First-principles data

Formula & Space group & System & Method & Remark & Result \\
\hline
gas-phase dissociation SeMe(NEt2)⁻ (in loosely held pieces) → SeMe⁻ + NEt2 & - & - & ωB97M-V//ωB97X-D3(BJ) & not checked against measurements & energy change on dissociation at 0 K 0.45 eV \\
α-cristobalite SiO$_2$(101) with a single-silanol density of 4.9 nm⁻² & - & reaction O-B(OEt)2* + H2O → O-B(OH)(OEt)* + EtOH (co-reactant's ligand exchange; following O-H* + B(OEt)3 → O-B(OEt)2* + EtOH; the grafted B is bonded to one O of the surface), cell area 1.63 nm² & rev-vdW-DF2//r²SCAN+rVV10 & r2SCAN+rVV10 missed its lab check on barriers & activation energy from the adsorbed state 0.70 eV; TS energy relative to isolated reactants 0.02 eV; activation barrier for the reverse reaction, starting from the adsorbed products 0.56 eV; overall activation energy (maximum energy increase from any state to any later state, including desorption) 1.00 eV \\
SiO$_2$/Si$_3$N$_4$ & - & N atom (bonded to 2 Si at 1.61 to 1.64 Å with an angle of 117°; 0.0 Å from the defect's centre; 4.4 Å into the amorphous Si3N4 from the interface) at an N dangling bond (backed by two Si) (charge -1; 4.4 Å into the amorphous Si3N4 from the interface) in a stack & HSE06 ΔSCF & atoms' shifts narrowly missed their lab check; one small model of the interface & N 1s core-level shift with respect to the mean binding energy in the interior of a-Si$_3$N$_4$ without the defect -2.62 eV \\
Ca and Zr co-doped wurtzite AlN (8.33% and 8.33% of cation sites, respectively) & - & (0001)-oriented film at +2% epitaxial strain, biaxial, one Al$_{40}$Ca$_4$Zr$_4$N$_{48}$ special quasirandom structure, uniform switching through the hexagonal layered (h-BN-type) phase & PBEsol & not checked against measurements & transition-state energy for polarization switching, relative to the initial polar state 197.8 meV per formula unit; energy of the polarization-reversed state with respect to the starting state, for a fixed dopant arrangement 10.5 meV per formula unit; switched charge density along c divided by two (P$_s$) 109.1 μC cm⁻² \\
extra Au atom in organosilicate low-k glass (SiCOH) with one methyl group bonded to each Si & - & in charge state +2, E$_F$ = (E$_{VBM}$ + E$_{CBM}$)/2, averaged over the most favourable site per cell & r²SCAN & not checked against measurements; the glass is a bond-switching model & solution energy with respect to elemental bulk Au 7.07 eV; solution energy with a gas-phase Au atom as reference 3.64 eV \\
OH-covered monoclinic HfO$_2$($\bar{1}$11) (2.3 terminal OH nm⁻², 2.3 bridging OH nm⁻²) & - & band of the antisymmetric Hf-O stretch of O bonded to three Hf (mixed with the skeletal bend at Hf bonded to seven O; antisymmetric Hf-O stretch of O bonded to two Hf; one mode per cell) at the reacting site before the step (O)2HfCl2* + H2O → (O)2HfCl(OH)* + HCl (earlier: HfCl4 binds at O-H and loses Cl as HCl, then the grafted group loses Cl as HCl to another O-H), 1.3 nm² surface cell & r²SCAN+rVV10 & such values missed their lab check in r2SCAN+rVV10; less sure, as it couples to atoms that were held & harmonic vibrational wavenumber ν̃ 622 cm-1; harmonic frequency ω of the deuterated analog (D for H) 622 cm-1 \\
short-circuited Ru(0001)/ZrO$_2$(111)/Ru(0001) capacitor with a polar Pca2_1 film & - & 6 cation planes thick, hcp Ru strained to fit the film, abrupt single-domain model, polarization counted from cubic fluorite, polarized from bottom to top, with one O vacancy just above cation plane 5 from the bottom (by its place in the cubic fluorite), on a site that is fourfold in the bulk, one per 46 Å², neutral cell, planes counted from the interface that the polarization points away from & r²SCAN+rVV10 & not checked against measurements & average Bader charge of the cations in cation plane 1 2.57 e; average Bader charge of the cations in cation plane 2 2.68 e; average Bader charge of the cations in cation plane 3 2.68 e; average Bader charge of the cations in cation plane 4 2.68 e; average Bader charge of the cations in cation plane 5 2.65 e; average Bader charge of the cations in cation plane 6 2.38 e \\
amorphous Ga2O3 & - & Ga atom (bonded to 6 O; 3.85 Å from the defect) at interstitial H (charge -1; as H on metal; nearest metals Ga at 1.7 Å, Ga at 1.9 Å, Ga at 2.8 Å, Ga at 3.2 Å and Ga at 3.3 Å) & LAK on r²SCAN geometries & such values missed their lab check; a learned potential made the glass; usually not the lowest form at this charge & NQCC C_Q for Ga-71 19.9 MHz \\
indium gallium zinc oxide & No. 160 & manganese substituting for zinc, ordered approximant, 1e20 defects/cc, each with charge +1 and 4 unpaired e⁻, excl. free-carrier scattering, directional avg. & HSE06 (partly with r²SCAN force constants) + T-matrix and Boltzmann transport & the same calculation in r2SCAN missed its lab check on dopants that give free carriers; the defect's scattering is probably a little low; leaves out scattering by the defect's spin or reorientation; the real, disordered material conducts heat much less well; probably a little high, from the phonon mesh & relative decrease in lattice thermal conductivity κ$_L$ at 300 K 9.5 %; thermal resistivity increment ΔW (300 K) 4.3 m K/kW \\
antipolar orthorhombic (Pbca) Hf0.5Zr0.5O2 with Al on 12.5% of the cation sites and compensating vacancies on 3.12% of the O sites & - & clamped to the polar phase's (111) plane at 0% biaxial strain, in its own lowest orientation, one quasi-random Hf14Zr14Al4O62 cell & r²SCAN+rVV10 & not checked against measurements & calculated E$_g$ (counting any defect levels) 4.27 eV \\
tantalum disilicide & No. 180 & dissolved Bi, Δμ$_i$ ≤ 0 and vacancy E$_f$ ≥ 0 as the only bounds on the rich limits, no limits from other compounds & optB86b-vdW on r²SCAN geometries & the same calculation in r2SCAN missed its lab check & activation energy for Si-vacancy-mediated diffusion at equilibrium under Ta-rich conditions, referenced to the most stable site 1.77 eV; activation energy for Si-vacancy-mediated diffusion at equilibrium under Si-rich conditions, referenced to the most stable site 2.45 eV \\
hydrogenated amorphous silicon, with 10% H (modelled as H12Si108) & - & reaction Si-H + CH3OH → Si-OCH3 + H2 of one molecule with one Si-H bond, at one 1.5 Å bond picked as typical, with the attacked Si bonded to H at 1.50, Si at 2.38, Si at 2.39 and Si at 2.41 Å, and the leaving H to 1 Si & r²SCAN on r²SCAN+rVV10 geometries & barely checked against measurements; a learned potential made the glass; some cells of the glass have a lower form; probably about 0.2 eV too low, to judge by coupled cluster on molecules & TS energy (relative to the isolated molecule and bare glass) 2.68 eV \\
monoclinic ZrO2 & P21/c & Ni on Zr's site, charge 0, spin 1, about C1 symmetry, nucleus: Ni with 6 O at 1.86 to 2.18 Å, part of the defect and with the most spin & DD-PBE0 on HSE06 geometries & not checked against measurements; a lower, rearranged state exists & nuclear quadrupole coupling constant e²qQ/h of ⁶¹Ni -29.9 MHz \\
tetragonal STO & No. 140 & ruthenium substituting for titanium, charge +1, spin 3/2, about C1 symmetry, nucleus: Sr with 12 O at 2.66 to 2.85 Å, 3.4 Å from the atom with the most spin, mean of 3 alike & r²SCAN on HSE06 geometries & some of the distortion may be the host's own & nuclear quadrupole coupling constant of ⁸⁷Sr 4.77 MHz; ∫(ρ↑ − ρ↓) dV over the atom's Voronoi cell 0.002 electrons \\
bilayer of MoSiGeN4 (N-Ge-N-Mo-N-Si-N from the bottom) on MoSiGeN4 (N-Si-N-Mo-N-Ge-N from the bottom) in AbBcBbA CbBaBbC stacking & - & stacking listed bottom to top, anions in uppercase & rev-vdW-DF2 with spin-orbit coupling & not checked against measurements & valence-band maximum (VBM) at Γ vs. vacuum above the slab -5.313 eV; projected weight of the highest-energy valence band state on layer 1 from the bottom 50 %; projected weight of the highest-energy valence band state on layer 2 from the bottom 50 %; energy of the conduction band bottom at K with the top-side vacuum level set to zero -4.065 eV; contribution of layer 1 from the bottom to the conduction band minimum 50 %; contribution of layer 2 from the bottom to the conduction band minimum 50 % \\
4H-silicon carbide & - & defect pair of a vacancy on the carbon sublattice and scandium substituting for silicon, minimum-energy configuration at every charge state & r²SCAN & not checked against measurements & (+/0) charge transition level above the VBM 1.12 eV; pressure coefficient of the energy separation from the VBM up to the (+1/0) level -1 meV/GPa; d(E$_C$ − E$_T$)/dp, +1/0 level 3 meV/GPa \\
amorphous In-Ga-Zn oxide (In:Ga:Zn = 1:1:2) & - & O atom (bonded to 1 In and 3 Zn; 3.30 Å from the defect) at an O vacancy holding two H (charge +2; as one H on metal and a hydroxyl; the missing O was bonded to 2 In and 2 Zn; nearest metals Zn at 1.9 Å, In at 2.2 Å, In at 2.5 Å, Zn at 2.6 Å and Ga at 3.3 Å) & r²SCAN & not checked against measurements; a learned potential made the glass; without the cell's charged background, about 0.2 eV higher per unit of positive charge; with the core hole its sign may differ & O 1s binding energy shift in the initial-state approximation, relative to the O mean in the pristine film 0.18 eV; initial-state chemical shift of the O 1s XPS binding energy from the same atom's defect-free value 0.01 eV \\
Ta on an Al site at the Σ5 (310)[001] symmetric tilt grain boundary of θ-phase CuAl$_2$ & - & one solute per 0.91 nm² of boundary area & RPBE & not checked against measurements & free-surface minus interface segregation energy per solute atom (Rice-Wang, negative = embrittling), with the most stable site on either fracture surface 0.29 eV \\
one Hf atom on a substrate-free 1H-MoTe$_2$ single layer with an isolated Te vacancy in the upper atomic plane of Te & - & as adsorbed, incident from above, supercell with 62 atoms in the sheet & r²SCAN+rVV10 & - & highest occupied molecular orbital (HOMO) energy with respect to the vacuum on the atom's side of the sheet -4.76 eV; energy of the lowest unoccupied state referenced to the atom-side vacuum level -3.74 eV \\
In-Zn-O in the amorphous phase (In:Zn at. ratio 1:1) & - & O atom (neighbours In at 2.05 Å (which has 4 O), In at 2.06 Å (5 O), In at 2.15 Å (6 O); 3.3 Å from the defect) at an O vacancy (charge +2; the missing O was bonded to 4 In; nearest metals In at 2.3 Å, In at 2.5 Å, In at 2.7 Å, In at 2.8 Å and Zn at 3.1 Å) & HSE06 on r²SCAN geometries & such values missed their lab check; a learned potential made the glass; includes a lasting rearrangement of the glass & NQCC C_Q for ¹⁷O 7.28 MHz; quadrupole asymmetry parameter η 0.23 \\
bare Cu$_2$O(111) surface & - & surface Cu atom (bonded to 2 O, and to Cl of the adsorbate; level with the adsorbate-free surface's top heavy atom) beside reacted Si2Cl6 (split into Cl4Si2 (on Cu and O) and 2 × Cl (on Cu)), coverage 0.81 × 10¹⁴ cm⁻² & r²SCAN on r²SCAN+rVV10 geometries & another termination may be more stable; the surface is metastable, as it has a lower form; other products may be lower; less sure, as electrons probably drifted into a level that the hole pulls down & final-state Bader charge of Cu, including the core-hole charge 1.15 e \\
cadmium sulphide (111) & No. 216 & slab thickness 20.4 Å, 1×1 cell, relaxed, interplanar spacing at the cleavage plane 2.54 Å, terminations Cd and S, S side, outermost S site & r²SCAN & may depend on the slab's thickness & vertical shift from the bulk lattice site (positive towards the vacuum) -0.04 Å; lateral atomic relaxation from the bulk-truncated position 2.40 Å; partial charge from Bader analysis -0.76 e; shortest sulfur-cadmium distance 2.514 Å \\
amorphous mixed oxide of indium, gallium and zinc in the atomic proportions 1:4:1 & - & O atom (bonded to 1 In and 2 Ga; 2.87 Å from the defect) at an O vacancy holding two H (charge 0; as two H on metals; the missing O was bonded to 3 Ga; nearest metals Ga at 2.1 Å, Ga at 2.3 Å, Ga at 2.9 Å, Zn at 3.0 Å and Ga at 3.2 Å) & r²SCAN & not checked against measurements; a learned potential made the glass; includes a lasting rearrangement of the glass; with the core hole its sign may differ & O 1s binding energy shift in the initial-state approximation, relative to the O mean in the pristine film -0.12 eV; initial-state chemical shift of the O 1s XPS binding energy from the same atom's defect-free value -0.01 eV \\
zincblende indium phosphide & - & defect pair of an interstitial hydrogen atom and boron substituting for indium, charge +1, C3v symmetry, local vibrational mode: the 5th highest of 10, mostly of atoms other than the defect's H and B & r²SCAN & - & change in harmonic wavenumber when the defect's boron-11 atom is replaced by boron-10 0.3 cm-1 \\